First-principles data

HSE gives a La_Si center in 3C-carborundum (space group F-43m, #216) (charge state -1) (remark: from a small supercell, whose images affect the defect strongly) a diagonal element of the isotropic on-site force-constant matrix of La of 20.4 eV/Å².